Simulation summary

r2SCAN gives intermetallic CoNi9Zn2 (P4/mmm, tetragonal) a closest Co–Ni contact distance of 2.45 angstrom, a nearest-neighbour spacing d(Ni–Ni) of 2.45 angstrom and a closest Ni–Zn contact distance of 2.48 angstrom.
r²SCAN+rVV10 predicts that C12H21BrO3 (P-1, triclinic) has a closest H–O contact distance of 0.97 angstrom, a closest C–H contact distance of 1.09 angstrom, a closest C–O contact distance of 1.21 angstrom, a nearest-neighbour spacing d(C–C) of 1.49 angstrom and a closest C–Br contact distance of 2.02 angstrom.
r2SCAN gives NbCoNiGa (F-43m) a closest Co–Ga contact distance of 2.58 angstrom, a closest Nb–Co contact distance of 2.58 angstrom and a closest Nb–Ni contact distance of 2.58 angstrom.
r2SCAN predicts that C14 YOs2 (P63/mmc) has a nearest-neighbour spacing d(Os–Os) of 2.57 angstrom and a closest Y–Os contact distance of 3.10 angstrom.
r2SCAN gives PuCuPF (P4/nmm, tetragonal) a closest Cu–P contact distance of 2.39 angstrom and a closest Pu–F contact distance of 2.51 angstrom.
r2SCAN gives the lanthanum gold silicide LaAuSi3 (I4mm, tetragonal) a nearest-neighbour spacing d(Si–Si) of 2.49 angstrom, a closest Au–Si contact distance of 2.51 angstrom and a closest La–Si contact distance of 3.22 angstrom.
r2SCAN predicts that the zinc manganese sulfide ZnMnS2 (P3m1, trigonal) has a closest Zn–S contact distance of 2.34 angstrom and a closest Mn–S contact distance of 2.38 angstrom.
r2SCAN predicts that Ta3NiC (Cmcm) has a closest Ta–C contact distance of 2.17 angstrom and a closest Ta–Ni contact distance of 2.53 angstrom.
r²SCAN+rVV10 predicts that the rubidium copper chloride Rb3CuCl5 (Ibam, orthorhombic) has a closest Cu–Cl contact distance of 2.23 angstrom and a closest Rb–Cl contact distance of 3.16 angstrom.
r²SCAN+U+rVV10 predicts that Rb2AgCuBr4Cl2 (I4/mmm) has a closest Ag–Cl contact distance of 2.42 angstrom, a closest Cu–Br contact distance of 2.43 angstrom and a closest Rb–Br contact distance of 3.64 angstrom.
r²SCAN+rVV10 gives Au2Te3Se (P-1) a closest Au–Se contact distance of 2.59 angstrom, a closest Te–Se contact distance of 2.66 angstrom and a closest Au–Te contact distance of 2.72 angstrom.
r²SCAN+rVV10 predicts that C18H10N2O (P-1, triclinic) has a closest C–H contact distance of 1.08 angstrom, a closest C–N contact distance of 1.16 angstrom, a closest C–O contact distance of 1.35 angstrom and a nearest-neighbour spacing d(C–C) of 1.36 angstrom.
r2SCAN gives intermetallic FeCo6 (R-3, rhombohedral) a nearest-neighbour spacing d(Co–Co) of 2.42 angstrom and a closest Fe–Co contact distance of 2.43 angstrom.
r2SCAN predicts that CaRh2Zn9 (I41/amd) has a nearest-neighbour spacing d(Zn–Zn) of 2.54 angstrom, a closest Rh–Zn contact distance of 2.56 angstrom and a closest Ca–Zn contact distance of 3.29 angstrom.
r2SCAN predicts that intermetallic MgFe6Sn6 (P6/mmm, hexagonal) has a nearest-neighbour spacing d(Fe–Fe) of 2.69 angstrom, a closest Fe–Sn contact distance of 2.69 angstrom and a closest Mg–Sn contact distance of 2.95 angstrom.
r²SCAN+rVV10 gives C13H10ClN3OS (P-1, triclinic) a closest C–Cl contact distance of 1.74 angstrom.
r²SCAN+rVV10 gives the lead protactinium uranium sulfide PbPaUS6 (P-31c, trigonal) a closest U–S contact distance of 2.61 angstrom, a closest Pa–S contact distance of 2.64 angstrom and a closest Pb–S contact distance of 2.95 angstrom.
r2SCAN gives intermetallic HfZnIn2 (P4/mmm, tetragonal) a closest Hf–In contact distance of 3.03 angstrom and a closest Zn–In contact distance of 3.03 angstrom.
r2SCAN gives Pd13Cu3 (Amm2) a closest Pd–Cu contact distance of 2.67 angstrom and a nearest-neighbour spacing d(Pd–Pd) of 2.68 angstrom.
r²SCAN+U predicts that the potassium cobalt protactinium oxide K3Co2PaO6 (C2/m, monoclinic) has a closest Co–O contact distance of 2.18 angstrom, a closest Pa–O contact distance of 2.19 angstrom and a closest K–O contact distance of 2.65 angstrom.
r2SCAN predicts that La3RuGe2 (Pnma) has a closest Ru–Ge contact distance of 2.62 angstrom, a closest La–Ru contact distance of 2.63 angstrom and a closest La–Ge contact distance of 3.01 angstrom.
r2SCAN predicts that Sr2Ni3ZnGe4 (P-4m2) has a closest Ni–Ge contact distance of 2.41 angstrom, a closest Zn–Ge contact distance of 2.51 angstrom and a closest Sr–Ge contact distance of 3.20 angstrom.
r²SCAN+U+rVV10 predicts that the sodium copper ruthenium chloride NaCu2RuCl8 (P-1, triclinic) has a closest Cu–Cl contact distance of 2.24 angstrom, a closest Ru–Cl contact distance of 2.29 angstrom and a closest Na–Cl contact distance of 2.74 angstrom.
r2SCAN predicts that intermetallic La5FeAg2 (Pbam, orthorhombic) has a closest La–Fe contact distance of 2.45 angstrom and a closest La–Ag contact distance of 3.19 angstrom.
r2SCAN predicts that Nb8Zn (I4/mmm) has a closest Nb–Zn contact distance of 2.81 angstrom and a nearest-neighbour spacing d(Nb–Nb) of 2.82 angstrom.
r2SCAN gives intermetallic TaCo6Zn5 (Cmmm, orthorhombic) a closest Co–Zn contact distance of 2.47 angstrom and a closest Ta–Co contact distance of 2.52 angstrom.
r2SCAN gives intermetallic Zr3Ni6Ga2 (Im-3m, cubic) a closest Ni–Ga contact distance of 2.41 angstrom and a closest Zr–Ni contact distance of 2.67 angstrom.
r2SCAN predicts that Lu3C2H (Immm, orthorhombic) has a closest Lu–C contact distance of 2.37 angstrom and a closest Lu–H contact distance of 2.42 angstrom.
r2SCAN predicts that V3SiB4 (Pmmm) has a nearest-neighbour spacing d(B–B) of 1.74 angstrom, a closest Si–B contact distance of 2.13 angstrom and a closest V–B contact distance of 2.21 angstrom.
r²SCAN+rVV10 gives C16H12O4Sn (P-421c) a closest H–C contact distance of 1.08 angstrom, a nearest-neighbour spacing d(C–C) of 1.36 angstrom, a closest C–O contact distance of 1.36 angstrom and a closest Sn–C contact distance of 2.12 angstrom.
r²SCAN+rVV10 predicts that Na2Sr3ThS6 (C2/m) has a closest Th–S contact distance of 2.80 angstrom, a closest Sr–S contact distance of 2.94 angstrom and a closest Na–S contact distance of 2.95 angstrom.
r2SCAN gives the cobalt nickel arsenide Co6NiAs4 (P-6m2, hexagonal) a closest Co–As contact distance of 2.22 angstrom and a closest Ni–As contact distance of 2.66 angstrom.